Calculated properties

DFT-r2SCAN run on Mg2Fe2Tc2O9 in P-3c1 finished: largest atomic magnetic moment = 3.73 Bohr magnetons, saturation magnetic polarisation Js = 0.00 T, energetic preference for ferromagnetism over the lowest-lying alternative ordering = -322 meV per magnetic atom
DFT-r2SCAN run on CuNiV2 in P21/m finished: largest atomic magnetic moment = 1.54 Bohr magnetons, energetic preference for ferromagnetism over the lowest-lying alternative ordering = -13 meV per magnetic atom
DFT-r2SCAN run on Th4CrO8 in P-4 finished: largest atomic magnetic moment = 2.98 Bohr magnetons, saturation magnetic polarisation Js = 0.00 T, spin polarization ratio at the Fermi energy (absolute value) = 0.00 %, energetic preference for ferromagnetism over the lowest-lying alternative ordering = -629.6 meV per magnetic atom
DFT-r2SCAN run on Ti2CoY2N5 in C2/m finished: largest atomic magnetic moment = 1.83 Bohr magnetons, saturation magnetic polarisation Js = 0.00 T, spin polarization ratio at the Fermi energy (absolute value) = 0.00 %, energetic preference for ferromagnetism over the lowest-lying alternative ordering = -48 meV per magnetic atom